Crystal; Symmetry; System; Theory; Share of the ballistic conductance (layer 7 from the top, Nb/Si) [%]; Share of the ballistic conductance (layer 8 from the top, Nb/Si) [%]
NbSi₂ (niobium disilicide); No. 180; unsupported (0001) film with a thickness of 1.76 nm, made, decomposed using atomic-sphere projections, conduction along [112̄0] at 300 K, film of 8 atomic planes; r2SCAN; 11.6; 24.2